| Crystal | Symmetry | Case | Theory | Remark | Result |
|---|---|---|---|---|---|
| Cs2MgSnTe4 | I-42m | - | r2SCAN | - | formation enthalpy -0.95 eV per atom |
| Hf2SnVSe8 | No. 156 | - | LDA | - | electronic DOS in a window of about ±0.4 eV centered on the Fermi energy 0.324 states/eV per atom; degree of spin polarisation around EF 60.51 %; largest atomic spin magnetic moment 1.444 μ_B |
| La2BiO2 | I4/mmm | +3.38% shear strain between [001] and [100] | PBEsol | - | lowest optical-branch frequency at the BZ center (negative for an imaginary mode) 59.06 cm-1 |
| CaMg2H6 | P4/mmm | +0.8% biaxial strain in the (110) plane | LDA | - | volume per atom 11.3 A^3/atom |
| Ga2AsPS6Se2 | No. 1 | - | PBEsol | - | formation enthalpy -0.32 eV per atom |
| Cs2KH6N3 | No. 8 | - | r2SCAN | - | effective mass of electrons 0.42 mₑ |
| Tl3H2F | No. 139 | - | GW (G0W0 from r²SCAN) | - | computed minimum vertical band gap 1.693 eV |
| SnPbInI7 | No. 8 | - | TASK | doubtful | hole effective mass mh* harmonically averaged over directions 1.234 mₑ |
| InAl2Sb3 | No. 31 | - | MGGAC | - | computed minimum vertical band gap 1.655 eV |
| PbHfO3 | R3m | - | HSE06+BSE | - | n at 589 nm including e–h interaction 2.563 |
| BaPbF6 | No. 148 | - | PBEsol+D3 | - | effective mass of electrons 0.73 mₑ |
| SrHfV2O8 | P-3m1 | - | PET-MAD-S 1.6 (machine-learned potential) | without LO-TO splitting | highest-frequency Γ mode without LO–TO splitting 955 cm-1 |
| ZrPtS3Te | No. 156 | (0001) plane strained biaxially by +0.5% | LDA | - | computed VBM–CBM gap 0.00 eV |
| Au2N2C2SO | No. 6 | +3% (001) biaxial strain, out-of-plane dimension fixed | HSE06+D3 | - | computed minimum vertical band gap 3.382 eV |
| Zr3InN | Pmmm | - | r2SCAN | - | volume per atom 18.7 A^3/atom |
| LaIr2B2C | No. 139 | - | LDA | - | formation enthalpy -0.58 eV per atom |
| Ti2Co3Al | No. 166 | - | TPSS | - | electronic DOS in a window of about ±0.2 eV centered on the Fermi energy 0.903 states/eV per atom |
| Mo2PtNi | No. 123 | - | PBEsol | - | volume per atom 13.9 A^3/atom |
| Hf3Pd3Cu2AuIn3 | No. 44 | - | LDA | doubtful: it includes the strain energy of another functional's geometry | energy of mixing ΔE_mix (reference states: HfPdCuIn and HfPdAuIn, both in space group F-43m) 6.628 meV per atom |
| SrAl2Te4 | No. 97 | (001) plane strained biaxially by -2.25% | r²SCAN-L | - | volume per atom 32.4 A^3/atom |
| Ca2Ag | No. 140 | - | r²SCAN+rVV10 | - | electronic DOS in a window of about ±0.4 eV centered on the Fermi energy 0.728 states/eV per atom |
| Se2Cl | No. 12 | - | rVV10 | without LO-TO splitting | highest-frequency Γ mode without LO–TO splitting 251 cm-1 |
| VTi3C2Si2 | No. 25 | - | SevenNet-l3i5 (machine-learned potential) | - | formation enthalpy -0.41 eV per atom |
| Zr2SnN | P63/mmc | - | HSE12s | - | computed VBM–CBM gap 0.00 eV |